Calculated properties

compound; case; theory; mean length of its Si-O bonds to the surface (before the kick) [Å]; Si-O bond length within the group (before the kick) [Å]; Si-F bond length within the group (before the kick) [Å]; O-H bond length within the group (before the kick) [Å]; total Bader charge of the group (before the kick) [e]; Bader charge of the kicked Si (before the kick) [e]
α-quartz SiO2(0001), bare surface closed by siloxane (Si–O–Si) bridges, with HF added at 3.5 per nm²; recoil ejection of SiF(OH) from the surface, kick along the outward normal to the group SiF(OH) as a whole, which has 2 Si-O bonds to the surface and whose Si lies 2.08 Å below the highest atom, 1.44 nm² cell at 0 K; r²SCAN; 1.61; 1.61; 1.60; 0.97; 1.61; 3.24